First-principles data

orthorhombic Au$_7$Cu$_5$Sn (Imm2)
functional: r²SCAN
unscreened Drude plasma frequency ħω_p: 5.19 eV
smallest eigenvalue of the unscreened plasma frequency tensor: 4.57 eV
−Re(ε)/Im(ε) at a wavelength of 633 nm: 0.96
solar absorptance of an opaque sample: 25 %
T$_{vis}$ of a 10 nm film: 29 %
spectral extent of optical hyperbolicity: 0.00 eV

orthorhombic Bi$_2$Ca (Cmcm)
functional: r2SCAN+rVV10
unscreened Drude plasma frequency ħω_p: 5.05 eV
smallest eigenvalue of the unscreened plasma frequency tensor: 1.81 eV
−Re(ε)/Im(ε) at a wavelength of 633 nm: 0.29
solar absorptance of an opaque sample: 35 %
T$_{vis}$ of a 10 nm film: 26 %
mean interband ε″ (800–2500 nm): 32

YHfCo4 (F-43m)
functional: r²SCAN
unscreened Drude plasma frequency ħω_p: 3.45 eV
lowest plasmon excitation energy: 15.32 eV
solar absorptance of an opaque sample: 39 %
T$_{vis}$ of a 10 nm film: 15 %
mean interband ε″ (800–2500 nm): 42

hexagonal In$_3$Rh$_2$Zr$_3$ (P-62m)
functional: r²SCAN
unscreened Drude plasma frequency ħω_p: 3.48 eV
smallest eigenvalue of the unscreened plasma frequency tensor: 2.55 eV
lowest plasmon excitation energy: 14.14 eV
−Re(ε)/Im(ε) at a wavelength of 633 nm: 0.00
solar absorptance of an opaque sample: 42 %
T$_{vis}$ of a 10 nm film: 21 %

NbNi2S3 (P21/m)
functional: r2SCAN+rVV10
unscreened Drude plasma frequency ħω_p: 1.89 eV
smallest eigenvalue of the unscreened plasma frequency tensor: 0.91 eV
lowest plasmon excitation energy: 4.77 eV
extent of the optically clear region above the plasmon energy: 0.00 eV
solar absorptance of an opaque sample: 61 %
T$_{vis}$ of a 10 nm film: 34 %

monoclinic AsBa$_2$Bi$_2$In$_2$ (C2/m)
functional: r2SCAN+rVV10
unscreened Drude plasma frequency ħω_p: 4.45 eV
smallest eigenvalue of the unscreened plasma frequency tensor: 1.04 eV
lowest plasmon excitation energy: 10.39 eV
solar absorptance of an opaque sample: 44 %
T$_{vis}$ of a 10 nm film: 37 %
spectral extent of optical hyperbolicity: 1.13 eV

tetragonal Au$_2$Li$_5$Tl (I4/mmm)
functional: r²SCAN
unscreened Drude plasma frequency ħω_p: 6.30 eV
smallest eigenvalue of the unscreened plasma frequency tensor: 5.54 eV
lowest plasmon excitation energy: 8.55 eV
−Re(ε)/Im(ε) at a wavelength of 633 nm: 1.9
solar absorptance of an opaque sample: 19 %
T$_{vis}$ of a 10 nm film: 32 %

hexagonal Ge$_3$LaW (P6$_3$/mmc)
functional: r²SCAN
unscreened Drude plasma frequency ħω_p: 3.01 eV
smallest eigenvalue of the unscreened plasma frequency tensor: 2.04 eV
lowest plasmon excitation energy: 16.68 eV
solar absorptance of an opaque sample: 48 %
T$_{vis}$ of a 10 nm film: 20 %
spectral extent of optical hyperbolicity: 0.00 eV